formula	symmetry	system	method	remark	result	measured
ordered Sn₀.₂₅Si₀.₂₅Ge₀.₅O₂	Immm, no. 71	-	PBEsol	-	electron effective mass 0.26 m_e	-
TaW	Cmmm	(100) surface, 6.4 Å film	PBEsol	-	surface energy 3.9 J/m2	-
SnF₄	I4/mmm, no. 139	2D sheet, 4L	PBE+D3(BJ)	-	electron affinity 7.4 eV	-
ordered WSe₁.₇₅Te₀.₂₅	P3m1, no. 156	-	r2SCAN	-	theoretical widest gap near the Fermi level 0.781 eV; theoretical gap between filled and empty levels 0.781 eV	-
Li₂TeO₃	C2/c, no. 15	2D sheet, 1-layer	PBE+D3(BJ)	-	electron affinity 1.5 eV	-
HfGeO4	Cmmm	(100) surface, 13.2 Å film	r2SCAN	-	electron affinity 6.4 eV	-
ordered SnSSe₀.₅Te₀.₅	Cm, no. 8	2D sheet, 1-layer	r2SCAN+D3(BJ)	doubtful: it includes the strain energy of another functional's geometry	formation energy -0.3 eV/atom	-
Mg2SSe	R3m	(11-20) surface, 8.3 Å film	LDA	-	ionization potential 6.5 eV	-
Ba₃Al₂Si₂(010) surface	Immm, no. 71	7.7 Å thick film	r2SCAN	-	work function 3.2 eV	-
CaHfO2F2	R3m	(11-20) surface, 5.5 Å film	HSE06@PBE	-	theoretical smallest direct gap 6.192 eV	-
Zn2SSe	P-4m2	Cd substituting for Zn (next to 4 S), 1 in 16	PBE0@PBE	-	theoretical widest gap near the Fermi level 3.387 eV; theoretical gap between filled and empty levels 3.387 eV	-
HfCr₂	P6₃/mmc, no. 194	neutral Hf vacancy, supercell size: 36 atoms, chemical potential limit: Hf-rich	PBEsol	-	formation energy 5.5 eV	-
CoCuSn₂(11-20) surface	P-3m1, no. 164	7.9 Å thick film	LDA	-	work function 4.7 eV	-
rhombohedral GeTe(11-20) surface	-	10.4 Å thick film	PBE0@PBE	-	theoretical band gap 1.4 eV	bulk GeTe (R3m): optical gap = 0.5 eV
ordered LiTa₀.₅Nb₀.₅O₃	R3, no. 146	neutral Nb on the Ta site, 40-atom cell, μi = μi(pure element)	PBE	doubtful: it includes the strain energy of another functional's geometry	formation energy 0.7 eV	-
MnP-type NiSi(001) surface	Pnma, no. 62	8.4 Å thick film	PBE	-	surface energy 1.9 J/m2	-